Task: estimate the DFT (r2SCAN) result for interstitial H near the interface of orthorhombic HfO2(100) on amorphous SiO2 (6.4 Å into the amorphous SiO2 from interface 1, bonded to 1 O at charge +1, bonded to 1 Si at charge -1, Fermi level at the VBM of orthorhombic HfO2, against H2 molecules) (remark: one site in one model; not checked against measurements).
Answer: defect formation energy E<sub>f</sub> for q = +1 -1.60 eV

Task: estimate the hybrid DFT (HSE06) result for O interstitial close to the Si(001)/HfO<sub>2</sub> interface (0.6 Å into the Si from interface 2, the lower (001) face of Si against HfO2, bonded to 2 Si at charge 0, bonded to 1 Hf + 1 Si at charge -2, Fermi level at the VBM of Si, against O2 molecules) (remark: one site in one model; not checked against measurements).
Answer: defect formation energy E<sub>f</sub> for q = 0 -3.83 eV

Task: estimate the hybrid DFT (HSE06) result for Si<sub>3</sub>N<sub>4</sub>/GaN(1-100) interface with a nearby nitrogen vacancy (1.6 Å into the GaN from interface 2, at a site bonded to 4 Ga, Fermi level at the VBM of GaN, against N2 molecules) (remark: one site in one model; a charge may be bound only by the small cell; not checked against measurements).
Answer: defect formation energy E<sub>f</sub> for q = -3 14.85 eV

Task: estimate the DFT (r2SCAN) result for an As vacancy near the interface of Al<sub>2</sub>O<sub>3</sub> on cation-terminated In<sub>0.5</sub>Ga<sub>0.5</sub>As(001) (4.9 Å into the In0.5Ga0.5As from interface 1, the upper cation-terminated (001) face of In0.5Ga0.5As against Al2O3, at a site bonded to 2 Ga + 2 In, Fermi level at the VBM of In0.5Ga0.5As, against grey As) (remark: one site in one model; not converged with the cell's size; not checked against measurements).
Answer: defect formation energy E<sub>f</sub> for q = +3 3.34 eV and defect formation energy E<sub>f</sub> for q = +2 3.09 eV

Task: estimate the rev-vdW-DF2 result for Pt(CH3)3Cp adsorbed on Si-terminated PtSi(011) (axes b < a < c) precovered with 15.8 Si per nm² (A = 1.58 nm²) (remark: this method missed its lab check on clean surfaces; the search may have missed a lower arrangement of the layer).
Answer: formation energy (against Pt(CH3)3Cp(g)) -0.63 eV

Q: What does hybrid DFT (HSE06) give for F_i defect in amorphous Ga-Zn oxide, cation ratio Ga:Zn = 2:1 (site where it relaxes to a fluoride ion in the -1 charge state, F coordinated to Ga (2.05 Å) and Zn (2.05 Å), Fermi level at the CBM, relative to ½F<sub>2</sub>) (remark: a learned potential made the glass; not checked against measurements; one site in one model; includes a lasting rearrangement of the glass)?
A: The E^f (q = -1) is -4.08 eV.

Task: estimate the RPBE//rev-vdW-DF2 result for the AlH(CH<sub>3</sub>) adsorbate on the NiAl(110) slab with mixed Al–Ni termination and a pre-existing adlayer of 5.3 CH<sub>3</sub> units per nm² (A = 0.94 nm²) (remark: the same calculation in rev-vdW-DF2 missed its lab check on clean surfaces).
Answer: energy of formation from Al(s) and CH<sub>4</sub>(g) 0.00 eV and ΔE<sub>ads</sub> relative to the clean surface (positive = weaker adsorption) 0.11 eV

Q: What does rev-vdW-DF2 give for H* on chd-precovered Ru(10-15) (1.2 chd nm⁻²) (1.69 nm² cell, chd: 1,3-cyclohexadiene) (remark: this method missed its lab check on clean surfaces)?
A: The reaction energy of formation from gaseous H<sub>2</sub> is -0.63 eV.

Task: estimate the HISS result for F_i defect in amorphous In-Zn oxide, cation ratio In:Zn = 2:1 (site where it relaxes to a fluoride ion in the -1 charge state, d(F–Zn) = 2.07, 2.08, 2.24 Å, E<sub>F</sub> = E<sub>C</sub>, μ_F = ½E(F<sub>2</sub>)) (remark: a learned potential made the glass; not checked against measurements; one site in one model).
Answer: E^f (q = -1) -3.16 eV

Q: What does RPBE//rev-vdW-DF2 give for Ti(CH3)Cp2 adsorbed on Si/Ti-terminated C54-TiSi2(131) (axes a < b < c) (remark: the same calculation in rev-vdW-DF2 missed its lab check; an adsorbate's ring lies on the surface, and has nearly left its metal)?
A: The formation energy with Ti(s), CH<sub>4</sub>(g) and H<sub>2</sub>(g) as reference states is 11.82 eV.

Task: estimate the RPBE//rev-vdW-DF2 result for Ni(CH2CHCH2)Cp adsorbed on Si-terminated NiSi2(111) precovered with 5.2 CH2CHCH2 per nm² (A = 1.15 nm²) (remark: the same calculation in rev-vdW-DF2 missed its lab check on clean surfaces; the search may have missed a lower arrangement of the layer).
Answer: E<sub>f</sub> relative to CpNi(allyl)(g) 0.45 eV

Task: estimate the HISS result for interstitial O near the interfaces of the HfO<sub>2</sub>/SiO<sub>2</sub> stack on Si(001) (2.0 Å into the amorphous SiO2 from interface 2, the first interface of SiO2 with HfO2, bonded to 2 Hf + 1 Si at charge -2, Fermi level at the VBM of Si, against O2 molecules) (remark: one site in one model; the defect moves or rebonds away from this site; not checked against measurements).
Answer: defect formation energy E<sub>f</sub> for q = -2 -1.60 eV

Q: What does HSE06 (relaxed in HSE06) give for O_i defect in amorphous In-Ga-Zn oxide, cation ratio In:Ga:Zn = 3:1:2 (site-averaged, E<sub>F</sub> at the CBM, relative to ½O<sub>2</sub>) (remark: a learned potential made the glass; not checked against measurements, and a related check on crystals missed)?
A: The E^f (q = -2) is -0.64 eV.

Q: What does rev-vdW-DF2 give for the CH<sub>3</sub>N(CH<sub>2</sub>)CH<sub>2</sub>CH<sub>2</sub>N(CH<sub>3</sub>)CH<sub>3</sub> adsorbate on the CoAl(110) slab with mixed Al–Co termination and a pre-existing adlayer of 4.4 AlCl units per nm² (A = 0.91 nm²) (remark: this method missed its lab check on clean surfaces)?
A: The reaction energy to form it from the gases CH<sub>4</sub>, NH<sub>3</sub> and H<sub>2</sub> is 4.94 eV and the ΔE<sub>ads</sub> relative to the clean surface (positive = weaker adsorption) is 0.24 eV.

Q: What does rev-vdW-DF2 give for the CHOH/HfSi(210) adsorption system (Si-terminated surface, crystal axes chosen so that b < c < a) (remark: this method missed its lab check)?
A: The reaction energy to form it from the gases CH<sub>4</sub>, H<sub>2</sub>O and H<sub>2</sub> is 1.14 eV.

Task: estimate the r2SCAN+rVV10//rev-vdW-DF2 result for CCHCHO adsorbed on Pt(111) (remark: the same calculation in rev-vdW-DF2 missed its lab check).
Answer: reaction energy to form it from the gases CH<sub>4</sub>, H<sub>2</sub>O and H<sub>2</sub> 3.81 eV

Q: What does DFT (r2SCAN) give for near-interface oxygen vacancy in a-ZrO<sub>2</sub>/a-SiO<sub>2</sub> (3.0 Å into the a-ZrO<sub>2</sub> layer from interface 2, bonded to 4 Zr, E<sub>F</sub> at E<sub>V</sub>(a-ZrO<sub>2</sub>), reference: O<sub>2</sub> molecules) (remark: one site in one model; not checked against measurements)?
A: The defect formation energy E<sub>f</sub> for q = +1 is 2.45 eV and the defect formation energy E<sub>f</sub> for q = 0 is 6.05 eV.

Q: What does DFT (r2SCAN) give for As_In defect near the interface between HfO<sub>2</sub> and In-terminated InAs(001) (0.1 Å into the amorphous HfO2 from interface 2, the lower cation-terminated (001) face of InAs against HfO2, at a site bonded to 2 As + 3 O, Fermi level at the VBM of InAs, against grey As and tetragonal In) (remark: one site in one model; includes a wider rearrangement of the stack; not checked against measurements)?
A: The defect formation energy E<sub>f</sub> for q = 0 is 0.73 eV.

Q: What does HISS give for interstitial H near the interface of Al2O3 on Ge(001) (2.2 Å into the Ge from interface 2, the lower (001) face of Ge against Al2O3, bonded to 1 O at charge +1, bonded to 1 Ge at charge -1, Fermi level at the VBM of Ge, against H2 molecules) (remark: one site in one model; its depth differs with its charge; not checked against measurements)?
A: The defect formation energy E<sub>f</sub> for q = +1 is -0.68 eV.

Task: estimate the hybrid DFT (HSE06) result for near-interfacial H_i defect in an a-HfO<sub>2</sub>/a-Al<sub>2</sub>O<sub>3</sub> stack (1.1 Å into the amorphous Al<sub>2</sub>O<sub>3</sub> from interface 1, bonded to 1 O in charge +1 and to 1 Al + 1 Hf in charge -1, E<sub>F</sub> at the VBM of amorphous HfO<sub>2</sub>, vs. H<sub>2</sub> molecules) (remark: one site in one model; its depth differs with its charge; not checked against measurements).
Answer: defect formation energy E<sub>f</sub> for q = +1 -2.97 eV

Task: estimate the rev-vdW-DF2 result for CH2CHCHC adsorbed on Ni/Si-terminated NiSi(010) (axes b < a < c) (remark: this method missed its lab check).
Answer: ΔE<sub>form</sub> (ref. CH<sub>4</sub>(g) and H<sub>2</sub>(g)) 3.45 eV

Task: estimate the HISS result for H_i near the SiO<sub>2</sub>/Si<sub>0.75</sub>Ge<sub>0.25</sub>(110) interface, Si<sub>0.75</sub>Ge<sub>0.25</sub> coherently strained to Si (0.2 Å into the Si0.75Ge0.25 from interface 1, bonded to 1 Si at charge +1, bonded to 1 Si at charge -1, Fermi level at the VBM of Si0.75Ge0.25, against H2 molecules) (remark: one site in one model; its rebonding leaves an atom further out short of a bond; its depth differs with its charge; not checked against measurements).
Answer: defect formation energy E<sub>f</sub> for q = -1 2.05 eV

Q: What does RPBE//rev-vdW-DF2 give for CH3N(CH)CH2 adsorbed on Al/Ru-terminated RuAl(110) (remark: the same calculation in rev-vdW-DF2 missed its lab check)?
A: The reaction energy to form it from the gases CH<sub>4</sub>, NH<sub>3</sub> and H<sub>2</sub> is 4.10 eV.

Task: estimate the hybrid DFT (HSE06) result for a Ge vacancy near the interface of HfO2 on Ge(001) (4.7 Å into the Ge from interface 1, the upper (001) face of Ge against HfO2, at a site bonded to 4 Ge, Fermi level at the VBM of Ge, against Ge) (remark: one site in one model; not converged with the cell's size; not checked against measurements).
Answer: defect formation energy E<sub>f</sub> for q = -1 3.06 eV, defect formation energy E<sub>f</sub> for q = -2 3.23 eV and defect formation energy E<sub>f</sub> for q = -4 5.00 eV